First-principles data

| compound | space group | case | theory | remark | result |
|---|---|---|---|---|---|
| tetragonal ordered LiI$_{0.5}$Br$_{0.5}$ | I$\bar{4}$2d, #122 | - | hybrid DFT (HSE06) | - | computed energy gap 5.50 eV |
| monoclinic LiFePO$_5$ | C2/m, #12 | transition: Néel | r2SCAN+U fit to orders, Monte Carlo | - | antiferromagnetic ordering temperature T_N by total-energy mapping 97 K |
| monoclinic NiMnSiO$_5$ | C2/c, #15 | - | r2SCAN+U | - | cell volume per atom 10.5 Å³/atom |
| rhombohedral GaMoO$_3$ | R$\bar{3}$, #148 | transition: Néel | r2SCAN linear response | - | Curie-Weiss temperature from linear response -2528 K; energy width of the spin-wave dispersion from a linear-response (LR) calculation 415 meV; magnon velocity from linear response 138.1 km/s |
| Nb2AlN | P-3m1 | - | DFT (r2SCAN) | - | crystal density 6.66 g/cc; ΔE vs. competing phases 262 meV per atom; E$_{coh}$ per atom 6.01 eV per atom; density of states at the Fermi level 0.51 per eV per atom |
| triclinic PdSeCl | P$\bar{1}$, #2 | - | hybrid DFT (HSE06) | - | computed energy gap 1.09 eV |
| orthorhombic KCu$_2$NbS$_4$ | Pma2, #28 | - | DFT (r2SCAN) | - | ΔH$_f$ -0.99 eV per atom |
| tetragonal Ti$_2$ReCu$_2$ | I4/mmm, #139 | - | DFT (r2SCAN) | - | cell volume per atom 13.9 Å³/atom |
| tetragonal Cu$_3$NiS$_4$ | I$\bar{4}$2m, #121 | - | DFT-PBEsol | - | total magnetic moment per atom 0.00 μB per atom |
| hexagonal Li$_2$Rh$_2$Be$_{15}$ | P$\bar{6}$m2, #187 | - | DFT-PBE | - | G 110 GPa; modulus of elasticity 252 GPa |
| hexagonal Na$_2$AgBi | P6$_3$/mmc, #194 | - | DFT (r2SCAN) | - | total magnetic moment per atom 0.00 μB per atom |
| tetragonal KTcF$_6$ | P4$_2$/mcm, #132 | - | r2SCAN+rVV10 | the magnetic order is undecided | total magnetic moment per atom 0.00 μB per atom |